First-principles data

According to r²SCAN, a Ga atom (with a share of the trapped electrons; neighbours O at 1.85, 1.98 and 1.98 Å; nearest metal Ga at 2.53 Å; 1.54 Å from the defect) at an O vacancy with one H 2.0 Å away (charge -1; as H on metal; the missing O was bonded to 3 Ga; the metals nearest to the vacant site are Ga at 1.2 Å, Ga at 1.5 Å, Ga at 2.9 Å, Ga at 3.3 Å and Ga at 3.5 Å) in amorphous oxide of Ga and Zn in the atomic ratio 5:1 (remark: such values missed their lab check; a learned potential made the glass; metals trap two of the electrons; includes a lasting rearrangement of the glass) has a quadrupole coupling C_Q of ⁷¹Ga of 27.4 MHz and a field-gradient asymmetry η of 0.64. According to B3LYP-D4/C-PCM, the solvated intermediate in oxidation of the Si-Ge bond of cluster Si(GeH₃)(SiH₃)(OH)-GeH₃ (SiGe model) by H₂O₂ in aqueous solution (3 further explicit waters, etchant at 1 mol/L, multistep oxidation; at this point: adduct) has a Si-Ge distance (bond to the leaving group) of 2.541 Å.